TM predicts that TiFe3CoAu in R3m, #160 (remark: doubtful: it includes the strain energy of another functional's geometry) has a ΔH_mix relative to TiCo4Au (F-43m) and TiFe4Au (F-43m) of -22.61 meV per atom.